La1 Sc5 Zn4 in P4/mmm, #123; r2SCAN; mean Bader charge (La): -0.23 e; mean Bader charge (Sc): 1.30 e; mean Bader charge (Zn): -1.56 e